Computed values

We ran PBEsol on HSE06 geometries on Zn on Al's site next to a vacancy of Al in wurtzite AlN (space group P63mc) (charge 0, spin 1, about Cs symmetry, nucleus: N with 2 Al at 1.85 Å and 1 Zn at 1.98 Å, 3.51 Å from the atom with the most spin) (remark: the ground state is unsure; may be spin-contaminated) and found that its ¹⁴N Fermi contact hyperfine constant is -4.42 MHz, its ¹⁴N anisotropic hyperfine constant b (A∥ = a + 2b) is -11.1 MHz, its quadrupolar coupling constant CQ for nitrogen-14 is 5.87 MHz and its Voronoi spin population of the atom is -0.471 electrons.